{"compound": "SrBaNBr", "space_group": "R-3m", "method": "DFT-LDA", "E_form [eV atom⁻¹]": -1.8}
{"compound": "BaSc2Mg", "space_group": "Fm-3m", "method": "PET-OMat-S (machine-learned potential)", "E_form [eV atom⁻¹]": 0.3}